RPBE predicts that interstitial B in TiSi2 (Fddd) (with a the shortest axis and c the longest) (remark: not checked against measurements) has an E_f − E_f,min for B sites, Ti-rich limit bounded by zero native defect formation energy of 0.00 eV, an E_f − E_f,min for B sites, Si-rich limit bounded by zero native defect formation energy of 0.00 eV and a ΔE_f relative to the most stable B site (midpoint chemical potentials) of 0.00 eV.